Computed values

Calculations on Ar solute at the Σ13 (320)/[001] symmetrical tilt grain boundary of fcc Cu (solute concentration at the boundary of 1 atom/0.69 nm²) with PBEsol (remark: the same calculation in r2SCAN missed its lab check) yield a min E$_{seg}$ vs. substitutional solute in bulk Cu (E$_{seg}$ < 0: segregation favored) of -1.48 eV.